DFT results

r²SCAN gives Sr3PCl3 in Pm-3m a directional harmonic mean hole mass ⟨1/m_h*⟩⁻¹ of 0.461 mₑ, a G_H of 24.17 GPa, an isotropic Young's modulus in the Voigt–Reuss–Hill (VRH) scheme of 59.55 GPa, a c11 of 89.86 GPa and a c12 of 10.62 GPa. r2SCAN+rVV10 gives Cs2Ga2BiAsO in Cm (remark: doubtful) a directional harmonic mean hole mass ⟨1/m_h*⟩⁻¹ of 0.348 mₑ. r2SCAN+rVV10+SOC gives Cu4Zn2Si2Se7S in Pm a directional harmonic mean hole mass ⟨1/m_h*⟩⁻¹ of 0.455 mₑ. N12 gives Fe2AsPTe2 in P-1 (remark: doubtful) a directional harmonic mean hole mass ⟨1/m_h*⟩⁻¹ of 1.442 mₑ. r²SCAN predicts that Ba3SrAu2O4Br2 in Cm has a directional harmonic mean hole mass ⟨1/m_h*⟩⁻¹ of 5.279 mₑ. r²SCAN gives Na2BaP2 in I4/mmm a directional harmonic mean hole mass ⟨1/m_h*⟩⁻¹ of 0.509 mₑ. rVV10 gives Hf2TiSe3S3 in P1 (remark: doubtful: the gap is so narrow that the bands may be inverted) a directional harmonic mean hole mass ⟨1/m_h*⟩⁻¹ of 0.313 mₑ. OFR2 gives Mg4Cd3O7 in I4/mmm a directional harmonic mean hole mass ⟨1/m_h*⟩⁻¹ of 0.722 mₑ. r²SCAN gives Rb2CdZnF6 in Fm-3m (remark: doubtful) a directional harmonic mean hole mass ⟨1/m_h*⟩⁻¹ of 1.093 mₑ. WC predicts that NaIrSe2 in R-3m has a directional harmonic mean hole mass ⟨1/m_h*⟩⁻¹ of 0.957 mₑ. r2SCAN+D3(BJ) predicts that Sc6ZnGeN8 in P-42m (remark: doubtful) has a directional harmonic mean hole mass ⟨1/m_h*⟩⁻¹ of 4.465 mₑ. r2SCAN+D3(BJ) gives Sr2SI2 in P-3m1 a directional harmonic mean hole mass ⟨1/m_h*⟩⁻¹ of 0.749 mₑ. HLE17 gives Al2S2Te in C2/m a directional harmonic mean hole mass ⟨1/m_h*⟩⁻¹ of 0.424 mₑ. AM05 gives Na4Ag2Br3Cl3 in Amm2 a directional harmonic mean hole mass ⟨1/m_h*⟩⁻¹ of 0.745 mₑ and an energy relative to the composition-weighted average of Na2AgCl3 and Na2AgBr3 in their I4/mmm forms of 6.423 meV/atom. LDA gives Al2B4N5Sb in R3 a directional harmonic mean hole mass ⟨1/m_h*⟩⁻¹ of 1.275 mₑ. MN15-L predicts that AuAlS2 in P4_2/m has a directional harmonic mean hole mass ⟨1/m_h*⟩⁻¹ of 0.910 mₑ. GGA-PBEsol gives Mg2PbGeN4 in Pmn21 (remark: doubtful) a directional harmonic mean hole mass ⟨1/m_h*⟩⁻¹ of 0.531 mₑ. MS-PBEl predicts that Mg2Cd4SeSTe4 in Cm has a directional harmonic mean hole mass ⟨1/m_h*⟩⁻¹ of 0.263 mₑ and an energy relative to the composition-weighted average of MgCd2STe2 and MgCd2SeTe2 in their P3m1 forms of -0.793 meV/atom. r²SCAN predicts that K4CdBi2 in R-3m (remark: doubtful) has a directional harmonic mean hole mass ⟨1/m_h*⟩⁻¹ of 1.365 mₑ. r2SCAN+D3(BJ)-ATM predicts that Ba2Y2O5 in Ima2 (remark: doubtful) has a directional harmonic mean hole mass ⟨1/m_h*⟩⁻¹ of 0.919 mₑ. vdW-DF-cx gives RbK4AuAs2 in R-3m (remark: doubtful) a directional harmonic mean hole mass ⟨1/m_h*⟩⁻¹ of 0.847 mₑ. r²SCAN gives CdHgIn2F10 in P-1 (remark: doubtful) a directional harmonic mean hole mass ⟨1/m_h*⟩⁻¹ of 3.934 mₑ. GGA-PBEsol predicts that Mg2Al3GaO8 in R-3m (remark: doubtful) has a directional harmonic mean hole mass ⟨1/m_h*⟩⁻¹ of 2.163 mₑ. mBEEF predicts that Ba2PtH4 in I4/mmm (remark: doubtful) has a directional harmonic mean hole mass ⟨1/m_h*⟩⁻¹ of 1.121 mₑ.